Calculations on the (001) surface of BaIn4Ge2 in P42/mnm (4.5 Å film) with r²SCAN yield an average distance from each atom to its closest neighbor of 2.831 Å, an extent of the slab's atomic coordinates along the surface normal of 2.635 Å and a minimum interatomic distance of 2.732 Å.

Calculations on the (100) surface of LaRhNiAl2 in P4/nmm (6.4 Å film) with r²SCAN yield an average distance from each atom to its closest neighbor of 2.532 Å, an extent of the slab's atomic coordinates along the surface normal of 4.634 Å and a minimum interatomic distance of 2.354 Å.

With HSE, we obtain for the (110) surface of Rb2MgCdF6 in Fm-3m (11.9 Å film) an average distance from each atom to its closest neighbor of 2.166 Å, an extent of the slab's atomic coordinates along the surface normal of 11.55 Å and a minimum interatomic distance of 1.868 Å.

With GGA-PBEsol, we obtain for the (100) tetragonal U2Co2Al surface in P4/mbm, tetragonal (10.5-Å-thick slab) an average distance from each atom to its closest neighbor of 2.539 Å, an extent of the slab's atomic coordinates along the surface normal of 9.219 Å and a minimum interatomic distance of 2.471 Å.

Calculations on the (110) tetragonal Zr2AgIn surface in P4/mmm, tetragonal (6.6-Å-thick slab) with r²SCAN yield an average distance from each atom to its closest neighbor of 2.984 Å, an extent of the slab's atomic coordinates along the surface normal of 4.779 Å and a minimum interatomic distance of 2.944 Å.

With r²SCAN, we obtain for the (11-20) surface of TiCoAl2 in R3m (8.5 Å film) an average distance from each atom to its closest neighbor of 2.382 Å, an extent of the slab's atomic coordinates along the surface normal of 7.324 Å and a minimum interatomic distance of 2.160 Å.

With HSE, we obtain for the (100) surface of Rb2NbO3F in I4mm (6.0 Å film) an average distance from each atom to its closest neighbor of 2.157 Å, an extent of the slab's atomic coordinates along the surface normal of 6.944 Å and a minimum interatomic distance of 1.745 Å.

With HSE, we obtain for the (11-20) trigonal Mg2CdZnO4 surface in P3m1, trigonal (6.7-Å-thick slab) an average distance from each atom to its closest neighbor of 1.936 Å, an extent of the slab's atomic coordinates along the surface normal of 5.494 Å and a minimum interatomic distance of 1.863 Å.